Compound  Symmetry  System  Functional  Remark  Result  experimental value
GeSb2Se4  R3m  As substituting for Se (next to 3 Ge), 1 in 16  LDA  -  substitution energy E_sub 0.82 eV  -
rhombohedral Sn₂CGe  R3m  -  PBEsol  without LO-TO splitting  highest optical phonon frequency at Γ 524 1/cm  -
Sc2GeSiO7  Cm  -  PBEsol  -  theoretical density 3.824 g/cm3; mean distance to the closest neighbouring atom 1.753 Å; length of lattice vector b 8.613 Å; cell length c 4.823 Å; ∠(a, c) of the conventional cell 102.4 °; Sc–neighbour distance averaged over the 6 closest atoms 2.120 Å  -
fluorite cadmium fluoride  Fm3̄m  -  HSE06@PBE  -  calculated band gap 5.09 eV  band gap 8.0 eV (approximate value)
orthorhombic KNa₅S₆  Amm2  -  LDA  -  length of lattice vector a 5.204 Å; length of lattice vector b 13.17 Å; cell length c 7.684 Å  -
ScInN2  I41/amd  (001) surface, 6.8 Å film  LDA  doubtful: the gap is so narrow that the bands may be crossed or inverted  calculated smallest direct gap 0.743 eV  -
orthorhombic W₃Ge₂Si₄  Fmm2  Va_W[0] (next to 2 Ge and 8 Si), 27-atom supercell  PBE  -  average displacement of first-nearest-neighbor atoms away from the defect site -0.025 Å; maximum host-atom displacement 0.117 Å  -
monoclinic KAg₃Se₂  C2/m  -  LAK  -  formation energy -0.53 eV/atom  -
ilmenite-type NaNbO3  R-3  (10-11) surface, 8.9 Å film  PBE  -  mean distance to the closest neighbouring atom 1.966 Å; film thickness measured between the outermost atomic centers 8.458 Å; shortest interatomic distance 1.775 Å  -
cubic Hf₄C₃N  Pm3̄m  -  PBE  doubtful: it includes the strain energy of another functional's geometry  formation energy -1.19 eV/atom  -
BaCaTi2O6  P4/mmm  -  PBE  -  length of lattice vector a 3.954 Å; cell length c 7.893 Å; theoretical density 4.968 g/cm3; mean distance to the closest neighbouring atom 2.119 Å; Ba–neighbour distance averaged over the 12 closest atoms 2.845 Å  -
BC8 tin (110)  -  11.2 Å film with H-terminated surfaces  vdW-DF2  -  E_vac − E_F 4.65 eV  -